Computed values

DFT-PBEsol run on InAl2BAs4 in R3m finished: lowest optical-branch frequency at the BZ center (negative for an imaginary mode) = 41.38 cm^-1